Calculations on Sr$_2$PdGe (space group Amm2) with r²SCAN yield an average DOS within approximately ±0.2 eV of the Fermi level of 0.508 states/eV per atom, an average Fermi velocity of 3.821 10⁵ m/s, a Drude plasma energy ħω_p averaged over directions of 2.833 eV and a directionally averaged resistivity–mean free path product of 29.19 10⁻¹⁶ Ω m².

With PBEsol, we obtain for Nb2W3Mo4 (space group P-3m1) (+1% biaxial strain in the (0001) plane, other dimensions held) a lowest ω$_{opt}$(Γ) (< 0 if imaginary) of 115.8 cm⁻¹.

With HSE06, we obtain for CuTlO2 (space group R-3m) (remark: without LO-TO splitting) a highest optical phonon frequency at Γ of 628 cm⁻¹.

With PBEsol, we obtain for MgScInSi (space group Pmmm) (fixed MgScInAl cell) an electrical resistivity at 300 K of 20.2 μΩ-cm.